Relaxed structures from a DFT study of Li on In's site in InAl7N8 (Cm)

They can include metastable forms and reference structures, such as a clean host or a free molecule. Learned potentials proposed many of the starting structures, and made any amorphous part.

A periodic cell (Al28In3LiN32, charge -2), relaxed in r2SCAN with forces of up to 0.13 eV/Å left:
64
Lattice="-5.0701 6.3149 5.4776 5.0701 6.3149 -5.4776 -5.1002 6.3149 -5.4806" pbc="T T T"
Al -0.039 11.058 -8.262
N -0.725 9.483 -7.441
Al -2.618 9.477 -7.312
Al -2.511 12.63 -7.31
N -0.595 12.63 -7.28
Al -2.619 15.782 -7.312
Li -5.091 6.315 -5.469
N -3.05 6.315 -5.479
N 1.878 6.314 -5.453
N -3.163 9.485 -5.458
In -0.003 9.466 -5.475
N 2.114 9.464 -5.471
In -5.089 12.629 -5.487
N -2.974 12.63 -5.47
N -3.163 15.775 -5.459
Al -0.067 6.314 -5.447
Al -5.125 9.405 -5.437
Al -0.034 12.63 -5.431
Al -5.125 15.854 -5.437
Al -2.617 7.848 -4.557
Al 2.615 7.857 -4.552
N -0.701 7.785 -4.469
N -5.714 7.937 -4.507
N -5.744 10.93 -4.475
Al -2.541 11.047 -4.518
Al -2.54 14.213 -4.518
N -5.744 14.328 -4.475
N -5.713 17.322 -4.507
N -0.659 11.161 -4.448
Al -5.11 7.887 -2.784
N -3.186 4.718 -2.706
Al -0.018 4.748 -2.739
N 1.906 4.76 -2.725
N -3.186 7.912 -2.706
Al -0.019 7.882 -2.739
N 1.905 7.87 -2.726
Al -5.106 11.035 -2.722
N -3.184 11.038 -2.71
Al -0.026 11.11 -2.661
Al -5.106 14.225 -2.722
N -3.183 14.221 -2.71
N -0.713 6.314 -1.965
N -5.796 9.462 -1.963
N -0.689 12.63 -1.878
Al -2.5 3.16 -1.829
N -0.581 3.167 -1.821
Al -2.609 6.315 -1.834
Al -2.499 9.469 -1.83
N -0.581 9.463 -1.821
Al -7.655 12.63 -1.778
N -5.694 12.63 -1.83
Al -2.535 12.629 -1.789
N -3.144 6.315 0.03
In -5.073 9.478 0.002
N -2.957 9.481 0.006
Al -7.687 11.097 0.921
Al -2.455 11.086 0.927
Al -2.526 4.724 0.961
N -5.729 7.784 1.03
Al -2.526 7.906 0.961
N -5.771 11.159 1.01
N -3.169 4.744 2.758
Al -5.096 7.834 2.817
N -3.169 7.886 2.758

A periodic cell (Al28In3LiN32, atomic moments summing to 1.4 μB), relaxed in r2SCAN with forces of up to 0.17 eV/Å left:
64
Lattice="-5.0701 6.3149 5.4776 5.0701 6.3149 -5.4776 -5.1002 6.3149 -5.4806" pbc="T T T"
Al -0.018 11.064 -8.196
N -0.728 9.487 -7.449
Al -2.621 9.482 -7.321
Al -2.52 12.63 -7.305
N -0.598 12.63 -7.274
Al -2.621 15.777 -7.321
N -3.017 6.315 -5.454
Al -0.036 6.314 -5.457
N 1.9 6.315 -5.463
N -3.162 9.484 -5.463
In -0.006 9.471 -5.479
N 2.12 9.452 -5.463
In -5.093 12.629 -5.481
N -2.984 12.63 -5.473
N -3.162 15.775 -5.463
Al -0.03 12.629 -5.423
N -0.709 7.771 -4.487
Al -2.604 7.913 -4.512
Al 2.564 7.853 -4.545
N -5.707 7.951 -4.48
N -5.747 10.91 -4.47
Al -2.543 11.058 -4.519
N -0.662 11.158 -4.454
Al -2.542 14.201 -4.519
N -5.747 14.349 -4.471
N -5.707 17.309 -4.48
N -3.183 4.718 -2.694
Al -0.024 4.757 -2.74
N 1.904 4.762 -2.736
Al -5.088 7.881 -2.719
N -3.183 7.912 -2.694
Al -0.024 7.873 -2.74
N 1.904 7.868 -2.736
Al -5.103 11.032 -2.717
N -3.183 11.043 -2.709
Al -0.026 11.101 -2.682
Al -5.103 14.227 -2.718
N -3.183 14.217 -2.709
N -0.71 6.315 -1.961
N -5.799 9.457 -1.971
N -0.663 12.63 -1.865
Al -2.497 3.149 -1.825
N -0.578 3.166 -1.831
Al -2.596 6.315 -1.815
Al -2.497 9.481 -1.824
N -0.579 9.463 -1.831
Al -7.66 12.629 -1.844
N -5.715 12.63 -1.813
Al -2.533 12.63 -1.808
Li -0.063 12.63 -0.066
Al 0.003 3.125 -0.003
N -3.14 6.315 0.038
In -5.076 9.475 -0.002
N -2.951 9.492 0.015
Al 0.003 9.505 -0.003
Al -2.506 11.092 0.933
Al -2.533 4.722 0.961
N -5.731 7.786 1.023
Al -2.533 7.908 0.962
Al -7.674 11.031 0.965
N -5.779 11.173 0.991
N -3.174 4.74 2.759
Al -5.096 7.843 2.796
N -3.174 7.89 2.76

A periodic cell (Al28In3LiN32, charge +2), relaxed in r2SCAN with forces of up to 0.39 eV/Å left:
64
Lattice="-5.0701 6.3149 5.4776 5.0701 6.3149 -5.4776 -5.1002 6.3149 -5.4806" pbc="T T T"
N -0.975 11.973 -9.602
N -0.968 13.273 -9.604
Al 0.022 11.147 -8.047
N -0.703 9.529 -7.503
Al -2.586 9.475 -7.367
Al -2.587 15.783 -7.368
Al -2.515 12.63 -7.234
N -0.585 12.628 -7.078
N 2.167 9.409 -5.461
N -3.137 9.484 -5.485
In 0.002 9.489 -5.494
N -3.136 15.776 -5.485
N -3.004 12.631 -5.43
Al 2.352 7.772 -4.577
Al -2.582 7.852 -4.56
N -0.695 7.793 -4.514
N -5.733 10.882 -4.488
Al -2.508 11.067 -4.493
Al -2.508 14.195 -4.494
N -5.734 14.39 -4.487
N -0.639 11.145 -4.419
Al -0.03 4.78 -2.789
Al -0.03 7.852 -2.787
N -3.185 4.727 -2.722
N 1.907 4.78 -2.724
N 1.906 7.848 -2.722
N -3.183 7.901 -2.722
Al -5.076 11.023 -2.737
N -3.173 11.031 -2.717
Al -0.003 11.108 -2.664
Al -5.077 14.237 -2.734
N -3.174 14.23 -2.718
Al -5.046 7.792 -2.569
N -0.704 6.315 -1.969
N -5.774 9.412 -2.033
N -0.573 3.184 -1.862
N -0.575 9.446 -1.86
N -5.715 12.63 -1.905
N -0.694 12.631 -1.853
Al -2.498 3.145 -1.842
Al -2.582 6.314 -1.819
Al -2.499 9.485 -1.842
Al -7.64 12.628 -1.827
Al -2.562 12.63 -1.826
Al 0.145 3.438 -0.196
Al 0.141 9.216 -0.19
Al -5.227 12.629 -0.055
N -3.329 12.63 -0.068
N -3.092 6.316 0.048
In -0.009 6.319 0.006
In -5.072 9.455 -0.023
N -2.908 9.534 0.014
N -8.116 12.631 -0.012
Al -5.047 6.314 0.162
Al -7.656 11.094 0.915
Al -2.718 11.17 0.897
Al -2.524 4.704 0.962
Al -2.526 7.928 0.962
N -5.766 11.151 0.963
N -5.709 7.801 1.055
N -3.158 4.734 2.75
Al -5.074 7.839 2.806
N -3.159 7.895 2.75
Li -4.859 6.393 5.223

A periodic cell (Al28In3LiN32, charge +2, atomic moments summing to 1.3 μB), relaxed in r2SCAN with forces of up to 0.67 eV/Å left:
64
Lattice="-5.0701 6.3149 5.4776 5.0701 6.3149 -5.4776 -5.1002 6.3149 -5.4806" pbc="T T T"
N -0.868 11.964 -9.696
N -0.861 13.27 -9.703
Al 0.011 11.138 -8.035
N -0.713 9.526 -7.504
Al -2.6 9.474 -7.358
Al -2.602 15.789 -7.358
Al -2.528 12.63 -7.24
N -0.6 12.631 -7.103
N 2.173 9.407 -5.453
N -3.145 9.482 -5.479
In 0.002 9.483 -5.494
N -3.145 15.781 -5.479
N -3.004 12.632 -5.43
Al -2.582 7.853 -4.564
N -0.691 7.797 -4.505
Al 2.343 7.787 -4.535
N -5.736 10.881 -4.488
Al -2.516 11.066 -4.494
Al -2.515 14.198 -4.494
N -5.736 14.386 -4.487
N -0.643 11.143 -4.434
Al -0.037 4.777 -2.773
Al -0.037 7.858 -2.773
N -3.198 4.729 -2.722
N 1.889 4.777 -2.706
N -3.198 7.904 -2.722
N 1.891 7.855 -2.707
Al -5.078 11.027 -2.738
N -3.177 11.033 -2.713
Al -0.01 11.111 -2.677
Al -5.078 14.235 -2.737
N -3.177 14.229 -2.712
Al -5.058 7.806 -2.558
N -0.717 6.317 -1.967
N -5.784 9.419 -2.032
N -0.581 3.179 -1.86
N -0.581 9.455 -1.858
N -5.703 12.631 -1.897
N -0.694 12.632 -1.878
Al -2.499 3.14 -1.839
Al -2.59 6.316 -1.817
Al -2.5 9.492 -1.839
Al -7.63 12.631 -1.828
Al -2.554 12.631 -1.821
Al 0.128 3.407 -0.183
Al 0.125 9.236 -0.179
N -3.106 6.317 0.046
In -0.009 6.318 0.004
In -5.072 9.465 -0.02
N -2.902 9.54 0.024
N -8.084 12.632 -0.018
Al -5.222 12.632 -0.042
N -3.298 12.631 -0.037
Al -5.061 6.318 0.151
Al -7.652 11.095 0.913
Al -2.725 11.158 0.943
Al -2.525 4.709 0.965
N -5.712 7.807 1.044
Al -2.527 7.925 0.966
N -5.76 11.152 0.972
N -3.162 4.739 2.75
Al -5.08 7.838 2.801
N -3.162 7.895 2.75
Li -4.831 6.327 5.194

A periodic cell (Al28In3LiN32, charge +4), relaxed in r2SCAN with forces of up to 0.29 eV/Å left:
64
Lattice="-5.0701 6.3149 5.4776 5.0701 6.3149 -5.4776 -5.1002 6.3149 -5.4806" pbc="T T T"
Al -0.019 11.147 -8.213
N -0.737 9.564 -7.529
Al -2.607 9.48 -7.33
Al -2.548 12.654 -7.267
Al -2.632 15.797 -7.308
N -0.613 12.655 -7.249
In -0.05 9.646 -5.568
N -2.705 6.38 -5.472
N 2.091 9.443 -5.449
N -3.128 9.495 -5.437
In -5.118 12.723 -5.449
N -3.009 12.656 -5.444
N -3.19 15.827 -5.441
N 2.513 6.275 -5.344
N 3.944 6.191 -5.159
N -5.869 17.585 -4.612
N -0.384 7.826 -4.497
Al 1.812 7.877 -4.511
Al -2.515 7.965 -4.488
N -5.737 10.936 -4.467
Al -2.547 11.124 -4.47
Al -2.572 14.228 -4.495
N -5.771 14.441 -4.461
N -0.684 11.207 -4.383
N -3.21 4.734 -2.705
Al -0.039 4.803 -2.725
N 1.868 4.767 -2.666
N -3.162 7.931 -2.717
N 1.868 7.881 -2.661
Al -5.079 11.057 -2.719
N -3.179 11.07 -2.671
Al 0.008 11.075 -2.656
N -3.18 14.231 -2.673
Al -5.086 14.27 -2.73
Al -0.045 7.902 -2.624
Al -4.986 7.909 -2.404
N -5.803 9.471 -1.99
N -0.741 6.335 -1.938
Al -7.611 12.646 -1.924
N -5.68 12.657 -1.89
Al -2.535 12.652 -1.864
Al -2.514 3.157 -1.802
N -0.59 3.197 -1.811
Al -2.601 6.298 -1.793
Al -2.508 9.528 -1.79
N -0.61 9.502 -1.796
N -0.643 12.63 -1.76
Li -9.605 12.817 -0.26
Al 0.127 3.469 -0.148
N -3.15 6.304 0.048
N -3.023 9.444 0.012
In -5.135 9.453 0.032
Al -0.012 9.53 -0.014
Al -5.816 12.627 -0.031
Al -5.094 6.338 0.126
Al -2.531 4.708 0.969
Al -2.551 7.891 0.962
Al -2.682 10.911 1.043
Al -7.655 11.042 0.989
N -5.744 11.143 1.025
N -5.765 7.78 1.093
N -3.166 4.748 2.766
Al -5.081 7.902 2.825
N -3.183 7.905 2.768

A periodic cell (Al28In3LiN32, charge -1, atomic moments summing to 0.7 μB), relaxed in r2SCAN with forces of up to 0.23 eV/Å left:
64
Lattice="-5.0701 6.3149 5.4776 5.0701 6.3149 -5.4776 -5.1002 6.3149 -5.4806" pbc="T T T"
Al -0.026 11.065 -8.232
N -0.723 9.487 -7.454
Al -2.616 9.479 -7.326
Al -2.515 12.628 -7.311
N -0.593 12.628 -7.277
Al -2.62 15.781 -7.325
N -3.036 6.322 -5.484
Al -0.074 6.315 -5.461
N 1.876 6.311 -5.466
Al -5.093 9.418 -5.484
N -3.154 9.479 -5.468
In -0.004 9.473 -5.486
N 2.117 9.456 -5.476
In -5.09 12.63 -5.487
N -2.978 12.63 -5.475
N -3.159 15.783 -5.468
Al -5.104 15.852 -5.472
Al -0.028 12.629 -5.429
Al 2.553 7.849 -4.552
Al -2.594 7.853 -4.558
N -0.689 7.787 -4.475
N -5.738 7.953 -4.484
N -5.742 10.904 -4.485
Al -2.539 11.05 -4.522
N -0.658 11.161 -4.456
Al -2.541 14.211 -4.522
N -5.744 14.349 -4.485
N -5.738 17.321 -4.489
N -3.184 4.721 -2.712
Al -0.022 4.752 -2.744
N 1.898 4.763 -2.731
Al -5.089 7.874 -2.742
N -3.181 7.908 -2.713
Al -0.022 7.88 -2.74
N 1.9 7.866 -2.73
Al -5.1 11.032 -2.73
N -3.184 11.035 -2.716
Al -0.024 11.111 -2.676
Al -5.101 14.227 -2.729
N -3.184 14.223 -2.716
N -0.712 6.314 -1.965
N -5.796 9.455 -1.982
N -0.692 12.632 -1.89
Al -2.498 3.156 -1.838
N -0.578 3.162 -1.833
Al -2.601 6.313 -1.833
Al -2.497 9.473 -1.836
N -0.578 9.468 -1.829
Al -7.648 12.632 -1.796
N -5.69 12.628 -1.843
Al -2.54 12.629 -1.807
N -3.137 6.313 0.029
In -5.077 9.474 -0.009
N -2.959 9.485 -0.001
Al -7.674 11.096 0.919
Al -2.503 11.087 0.927
Al -2.53 4.719 0.956
N -5.73 7.784 1.018
Al -2.53 7.909 0.954
N -5.767 11.159 0.999
N -3.169 4.744 2.753
Al -5.093 7.834 2.797
N -3.169 7.887 2.751
Li -5.03 6.305 5.408

A periodic cell (Al28In3LiN32, charge +1, atomic moments summing to 0.6 μB), relaxed in r2SCAN with forces of up to 0.32 eV/Å left:
64
Lattice="-5.0701 6.3149 5.4776 5.0701 6.3149 -5.4776 -5.1002 6.3149 -5.4806" pbc="T T T"
N -0.897 11.929 -9.667
N -0.897 13.334 -9.666
Al -0.006 11.171 -8.104
N -0.708 9.537 -7.511
Al -2.596 9.485 -7.362
Al -2.596 15.778 -7.361
Al -2.511 12.631 -7.258
N -0.587 12.631 -7.083
N 2.175 9.404 -5.45
N -3.147 9.48 -5.479
In 0.013 9.479 -5.504
N -3.148 15.782 -5.478
N -2.999 12.631 -5.436
Al -2.592 7.848 -4.558
N -0.703 7.798 -4.506
Al 2.43 7.756 -4.547
N -5.733 10.88 -4.488
Al -2.513 11.064 -4.498
Al -2.513 14.198 -4.498
N -5.733 14.383 -4.489
N -0.64 11.138 -4.431
Al -0.031 4.775 -2.777
Al -0.031 7.858 -2.777
N -3.191 4.727 -2.715
N 1.883 4.776 -2.711
N -3.192 7.907 -2.715
N 1.883 7.857 -2.711
Al -5.082 11.022 -2.734
N -3.177 11.032 -2.716
Al -0.01 11.108 -2.673
Al -5.081 14.241 -2.735
N -3.177 14.23 -2.717
Al -5.077 7.777 -2.626
N -0.719 6.317 -1.968
N -5.779 9.412 -2.033
N -0.583 3.175 -1.854
N -0.584 9.457 -1.854
N -5.709 12.632 -1.897
N -0.693 12.631 -1.881
Al -2.503 3.147 -1.835
Al -2.597 6.317 -1.818
Al -2.504 9.486 -1.835
Al -7.638 12.631 -1.821
Al -2.558 12.631 -1.813
Al 0.116 3.373 -0.167
Al 0.115 9.261 -0.167
In -0.002 6.316 -0.003
In -5.057 9.469 -0.026
N -2.896 9.545 0.027
N -8.104 12.631 -0.018
Al -5.216 12.631 -0.035
N -3.318 12.632 -0.05
Al -5.059 6.316 0.149
N -3.098 6.317 0.055
Al -7.662 11.1 0.92
Al -2.639 11.193 0.931
Al -2.524 4.702 0.966
N -5.71 7.809 1.048
Al -2.524 7.931 0.966
N -5.773 11.149 0.973
N -3.161 4.736 2.753
Al -5.08 7.839 2.805
N -3.161 7.897 2.753
Li -4.885 6.313 5.247

A periodic cell (Al28In3LiN32, charge +3, atomic moments summing to 0.7 μB), relaxed in r2SCAN with forces of up to 0.28 eV/Å left:
64
Lattice="-5.0701 6.3149 5.4776 5.0701 6.3149 -5.4776 -5.1002 6.3149 -5.4806" pbc="T T T"
Al -0.016 11.11 -8.167
N -0.73 9.524 -7.501
Al -2.603 9.476 -7.333
Al -2.545 12.645 -7.261
Al -2.638 15.803 -7.314
N -0.613 12.635 -7.225
In -0.048 9.615 -5.553
N -2.764 6.369 -5.478
In -5.114 12.734 -5.461
N 2.103 9.435 -5.444
N -3.138 9.502 -5.443
N -3.011 12.66 -5.442
N -3.199 15.833 -5.446
N 2.556 6.308 -5.28
N 3.912 6.301 -4.728
N -0.455 7.824 -4.487
Al 1.851 7.875 -4.492
Al -2.554 7.957 -4.502
N -5.725 10.939 -4.487
Al -2.543 11.127 -4.471
Al -2.562 14.233 -4.497
N -5.755 14.453 -4.466
N -5.831 17.591 -4.474
N -0.682 11.196 -4.429
N -3.203 4.722 -2.688
Al -0.042 4.804 -2.741
N 1.867 4.765 -2.668
N -3.184 7.926 -2.723
Al -5.074 11.063 -2.73
N -3.167 11.09 -2.663
Al 0.007 11.115 -2.695
Al -5.073 14.249 -2.726
N -3.16 14.215 -2.663
Al -0.06 7.911 -2.634
N 1.855 7.879 -2.648
Al -5.03 7.869 -2.476
N -5.807 9.457 -2.032
N -0.745 6.339 -1.947
N -5.714 12.649 -1.896
Al -7.666 12.652 -1.926
N -0.553 12.66 -1.893
Al -2.499 3.145 -1.802
N -0.584 3.197 -1.84
Al -2.607 6.3 -1.797
Al -2.507 9.533 -1.808
N -0.609 9.516 -1.814
Al -2.393 12.655 -1.832
Li -9.748 12.632 -0.273
Al 0.123 3.456 -0.172
N -3.139 6.311 0.046
In -5.118 9.479 -0.016
N -3.002 9.465 0.002
Al -0.025 9.57 -0.019
Al -5.853 12.632 -0.039
Al -5.095 6.345 0.113
Al -2.521 4.711 0.961
N -5.756 7.819 1.028
Al -2.536 7.906 0.952
Al -2.644 10.923 1.044
Al -7.673 11.041 0.991
N -5.762 11.147 1.011
N -3.158 4.739 2.743
N -3.166 7.926 2.737
Al -5.07 7.883 2.77

A periodic cell (Al28In3LiN32, charge -1, atomic moments summing to 0.7 μB), relaxed in r2SCAN with forces of up to 0.16 eV/Å left:
64
Lattice="-5.0701 6.3149 5.4776 5.0701 6.3149 -5.4776 -5.1002 6.3149 -5.4806" pbc="T T T"
Al -0.047 11.073 -8.236
N -0.734 9.499 -7.431
Al -2.626 9.506 -7.308
Al -2.52 12.646 -7.305
N -0.603 12.645 -7.271
Al -2.624 15.787 -7.308
N -2.997 6.331 -5.457
Li 4.921 6.325 -5.458
N -3.174 9.511 -5.453
In -0.01 9.484 -5.47
N 2.109 9.471 -5.452
In -5.095 12.645 -5.48
N -2.982 12.645 -5.469
N -3.172 15.781 -5.454
Al -0.037 6.329 -5.44
N 1.897 6.332 -5.447
Al -5.131 9.441 -5.436
Al -0.041 12.646 -5.421
Al -5.131 15.851 -5.436
N -0.727 7.786 -4.476
Al -2.632 7.932 -4.507
Al 2.616 7.875 -4.54
N -5.687 7.953 -4.502
N -5.752 10.95 -4.463
Al -2.547 11.074 -4.509
Al -2.548 14.216 -4.509
N -5.753 14.342 -4.463
N -5.688 17.339 -4.503
N -0.665 11.174 -4.44
Al -5.115 7.902 -2.758
N -3.196 4.73 -2.684
Al -0.033 4.771 -2.733
N 1.896 4.779 -2.732
N -3.194 7.931 -2.684
Al -0.033 7.89 -2.733
N 1.897 7.884 -2.732
Al -5.113 11.046 -2.712
N -3.188 11.059 -2.697
Al -0.031 11.115 -2.662
Al -5.114 14.244 -2.712
N -3.188 14.23 -2.697
N -0.724 6.331 -1.956
N -5.802 9.475 -1.953
N -0.668 12.646 -1.867
Al -2.506 3.169 -1.811
N -0.588 3.188 -1.816
Al -2.615 6.33 -1.812
Al -2.504 9.492 -1.811
N -0.585 9.474 -1.817
Al -7.661 12.646 -1.84
N -5.714 12.645 -1.801
Al -2.532 12.645 -1.789
N -3.151 6.331 0.046
In -5.078 9.492 0.009
N -2.96 9.508 0.024
Al -2.454 11.104 0.938
Al -2.532 4.74 0.968
N -5.736 7.803 1.037
Al -2.534 7.924 0.968
Al -7.703 11.045 0.971
N -5.798 11.188 1.002
N -3.177 4.752 2.77
Al -5.102 7.863 2.816
N -3.178 7.91 2.77

A periodic cell (Al56In7LiN64, charge -2), relaxed in r2SCAN:
128
Lattice="-10.1702 -6.3149 -0.003 10.1702 -6.3149 0.003 0.0301 -6.3149 10.9582" pbc="T T T"
In -5.077 -9.473 0.003
N -2.965 -9.482 0.004
Al -0.034 -9.544 0.043
N 1.928 -9.465 0.02
Li -10.161 -6.315 0.004
N -8.107 -6.315 0
Al -5.158 -6.315 0.034
N -3.173 -6.315 0.025
N 2.113 -6.315 0.007
Al 5.073 -6.315 0.037
N 6.991 -6.315 0.024
In -5.077 -3.158 0.004
N 1.928 -3.165 0.02
N -2.965 -3.149 0.005
Al -0.034 -3.087 0.043
Al -2.453 -11.084 0.926
Al 2.48 -11.097 0.925
Al -2.535 -7.903 0.947
Al 2.541 -7.901 0.949
Al 7.717 -7.86 0.929
Al -7.691 -7.848 0.922
Al -2.535 -4.727 0.947
Al 2.541 -4.728 0.949
N -0.62 -11.003 0.978
N -0.657 -8.017 1.004
N -5.767 -7.789 1.014
N 4.417 -7.779 1.011
N 4.417 -4.851 1.012
N -5.768 -4.841 1.015
N -0.657 -4.613 1.004
N -0.62 -1.627 0.978
Al -0.013 -11.062 2.692
Al 5.068 -11.067 2.747
Al -5.102 -7.878 2.744
Al -0.012 -7.922 2.746
Al 5.089 -7.873 2.744
Al 5.09 -4.757 2.743
Al -0.012 -4.708 2.746
Al -0.014 -1.569 2.691
N -3.168 -11.074 2.752
N 1.912 -11.035 2.772
N -8.259 -7.911 2.769
N -3.179 -7.878 2.761
N 1.906 -7.911 2.764
N 7.002 -7.871 2.755
N -3.179 -4.752 2.761
N 1.906 -4.718 2.764
N -0.699 -9.485 3.517
N -5.788 -6.315 3.523
N 4.38 -6.315 3.519
N -0.699 -3.146 3.517
Al -2.481 -12.63 3.644
Al 2.486 -12.63 3.645
Al -7.577 -9.464 3.642
Al -2.585 -9.481 3.639
Al 2.593 -9.48 3.644
Al 7.585 -9.463 3.642
Al -2.488 -6.315 3.647
N -0.568 -12.63 3.676
N -5.65 -9.478 3.662
N 4.52 -9.467 3.665
N -0.567 -6.315 3.662
Al 2.489 -6.315 3.65
N -2.952 -12.63 5.483
Al -0.006 -12.63 5.51
N 1.951 -12.63 5.509
N -8.031 -9.473 5.479
Al -5.088 -9.47 5.513
N -3.134 -9.472 5.502
In 0.024 -9.472 5.473
N 2.139 -9.472 5.482
Al 5.082 -9.475 5.515
N 7.036 -9.473 5.505
In -5.054 -6.315 5.473
N -2.943 -6.315 5.484
Al -0.009 -6.315 5.527
N 1.947 -6.315 5.505
In 5.106 -6.315 5.475
In 0.024 -3.159 5.473
Al -2.519 -14.206 6.434
Al 2.566 -14.212 6.435
Al -2.519 -11.053 6.435
Al 7.664 -11.055 6.449
Al -7.61 -11.048 6.442
Al 2.566 -11.047 6.435
Al -2.505 -7.889 6.446
Al 2.56 -7.896 6.445
N -0.641 -14.096 6.493
N -0.641 -11.164 6.493
N -5.726 -10.936 6.489
N 4.447 -10.941 6.497
N -5.723 -8.004 6.495
N 4.444 -8.009 6.491
N -0.629 -7.784 6.507
N -0.63 -4.846 6.507
N -3.168 -14.225 8.238
Al 0.004 -14.196 8.24
N 1.923 -14.189 8.239
Al 5.104 -14.223 8.245
N -8.246 -11.062 8.234
Al 0.004 -11.064 8.24
N 1.923 -11.07 8.238
Al -5.09 -11.036 8.24
N -3.168 -11.035 8.238
Al 5.104 -11.036 8.244
N 7.015 -11.036 8.248
N -3.156 -7.908 8.245
N 1.925 -7.883 8.237
Al 5.08 -7.908 8.242
Al -0.001 -7.833 8.297
Al -0.001 -4.798 8.297
N -0.7 -12.63 8.999
N -5.778 -9.467 9.002
N 4.392 -9.477 9.005
Al -2.474 -15.79 9.135
N -0.56 -15.779 9.137
Al 2.497 -15.791 9.135
N -5.658 -12.63 9.133
Al -2.591 -12.63 9.134
Al 2.602 -12.629 9.135
N 4.518 -12.629 9.142
Al -2.474 -9.469 9.135
N -0.561 -9.48 9.138
Al 2.497 -9.468 9.135
N -0.662 -6.315 9.073
Al -7.629 -12.63 9.183
Al 7.671 -12.63 9.169
In 0.029 -12.63 10.956

A periodic cell (Al56In7LiN64, charge +4), relaxed in r2SCAN with forces of up to 0.25 eV/Å left:
128
Lattice="-10.1702 -6.3149 -0.003 10.1702 -6.3149 0.003 0.0301 -6.3149 10.9582" pbc="T T T"
N -2.93 -9.549 0.039
N 1.931 -9.48 0.01
N -3.131 -6.357 0.036
Al -5.101 -6.303 0.036
N 2.313 -6.277 0.021
In 0.08 -6.226 0.002
N -2.993 -3.239 0.001
N 1.946 -3.116 0.022
N 7.62 -6.424 0.195
N 8.993 -6.526 0.477
Al 2.558 -11.108 0.94
Al -7.638 -7.806 0.93
Al -3.238 -11.1 0.983
N -0.602 -7.996 0.98
Al 2.541 -7.97 1.03
Al -2.517 -7.924 0.962
N -5.747 -7.756 1.036
N 4.426 -7.835 1.039
N -5.74 -4.85 1.032
Al -2.531 -4.791 0.963
N 4.698 -4.843 0.99
Al 2.563 -4.624 0.997
N -0.623 -4.537 0.998
N -0.84 -1.427 0.958
Al 7.445 -8.123 1.078
N -8.262 -7.893 2.744
Al 0.041 -14.164 2.788
N -3.209 -11.099 2.819
N 1.923 -11.039 2.757
Al -5.067 -7.871 2.761
N -3.144 -7.896 2.758
Al 0.007 -7.909 2.757
N 1.905 -7.923 2.781
Al 5.04 -7.893 2.804
N 6.951 -7.906 2.832
Al -5.073 -4.76 2.763
N -3.152 -4.764 2.766
Al 0.011 -4.691 2.754
N 1.943 -4.699 2.757
Al -5.135 -11.069 2.86
Al 0.122 -11.064 3.063
N -0.708 -9.505 3.463
N -5.769 -6.319 3.526
N 4.35 -6.327 3.532
N -0.707 -3.101 3.455
N -0.548 -6.304 3.639
Al -2.519 -12.649 3.691
N -0.593 -12.632 3.673
Al 2.539 -12.647 3.665
N -5.655 -9.456 3.67
Al -2.607 -9.482 3.661
Al 2.618 -9.469 3.681
N 4.516 -9.492 3.679
Al 7.569 -9.505 3.698
Al -7.567 -9.444 3.662
Al -2.478 -6.324 3.66
Al 2.475 -6.314 3.675
In -5.065 -12.636 5.491
N -2.955 -12.641 5.502
N 1.944 -12.627 5.497
N -8.042 -9.468 5.47
Al -5.079 -9.466 5.527
N -3.124 -9.472 5.509
N 2.12 -9.468 5.48
Al 5.086 -9.483 5.529
N 7.038 -9.491 5.53
In 0.014 -9.437 5.505
In -5.042 -6.315 5.478
N -2.934 -6.322 5.489
Al 0.004 -6.304 5.515
N 1.944 -6.309 5.503
In 0.022 -3.151 5.452
Al 0.001 -12.634 5.558
Al -2.532 -14.22 6.447
Al 2.578 -14.216 6.413
Al -2.527 -11.059 6.439
Al 7.66 -11.063 6.44
Al -7.593 -11.048 6.42
Al 2.571 -11.038 6.418
Al -2.512 -7.893 6.437
Al 2.574 -7.886 6.43
N -0.654 -14.1 6.476
N -0.645 -11.153 6.484
N -5.716 -10.935 6.485
N 4.446 -10.946 6.499
N -5.718 -8.002 6.494
N 4.449 -8.014 6.486
N -0.637 -7.758 6.51
N -0.634 -4.835 6.482
Al 0.008 -14.168 8.187
N 1.912 -14.198 8.227
N -8.218 -11.061 8.225
Al -5.06 -11.049 8.222
N -3.138 -11.043 8.25
Al 0.002 -11.045 8.222
N 1.909 -11.047 8.226
Al 5.108 -11.045 8.229
Al -5.057 -7.912 8.226
N 1.953 -7.87 8.23
Al 5.103 -7.901 8.218
Al 0.059 -4.758 8.206
N -3.144 -14.249 8.265
N 7.023 -11.067 8.281
N -3.144 -7.899 8.277
Al 0.058 -7.838 8.252
N -0.649 -12.622 9.024
Al 2.569 -12.619 9.011
Al 7.731 -12.64 9.047
N -5.755 -9.471 8.98
N 4.4 -9.482 8.971
N -0.606 -6.29 9.028
Al -2.473 -15.814 9.137
N -0.55 -15.784 9.106
Al 2.549 -15.799 9.07
Al -7.551 -12.629 9.146
N -5.617 -12.633 9.144
Al -2.569 -12.643 9.14
N 4.493 -12.638 9.103
Al -2.476 -9.483 9.128
Al 2.517 -9.451 9.091
N -0.553 -9.437 9.146
Li -9.787 -12.254 10.582
Al 0.147 -15.498 10.768
In -5.074 -15.652 10.881
Al 4.364 -12.665 10.946
N -8.046 -12.606 10.948
In -5.08 -9.52 10.924
Al 0.051 -9.435 10.916
